Compound, Case, Functional, Remark, Isotropic ²⁷Al HFCC [MHz], ²⁷Al anisotropic hyperfine constant b (A∥ = a + 2b) [MHz]
aluminium nitride, "Si_Al-V_N, charge +1, spin 1/2, about Cs symmetry, nucleus: Al with 3 N at 1.88 to 1.90 Å, 3.19 Å from the atom with the most spin, mean of 2 alike", PBEsol on HSE06 geometries, the isotropic part lacks core polarization, 91.8, 7.30